Simulation summary

HSE06 gives MgCdPdO4 (Imma, No. 74) a theoretical band gap E_g of 2.25 eV. HSE06 gives KTaSiO5 (C2/c, No. 15) a theoretical band gap E_g of 5.12 eV. r2SCAN predicts that ZnAl2B28 (P1, No. 1) has a theoretical band gap E_g of 0.83 eV. HSE06 predicts that NaAuUSe3 (Cmcm, No. 63) has a theoretical band gap E_g of 1.72 eV. GW (G₀W₀@r²SCAN) gives tetragonal zirconium oxysulfide a theoretical band gap E_g of 1.85 eV. r²SCAN+U+rVV10 predicts that KLiCoCl4 (P2_1/m, No. 11) has a theoretical band gap E_g of 3.47 eV. HSE06 gives Bi2SbS4I (C2/m, No. 12) a theoretical band gap E_g of 0.77 eV. HSE06 predicts that Ca2NpO5 (Cmcm, No. 63) has a theoretical band gap E_g of 3.88 eV.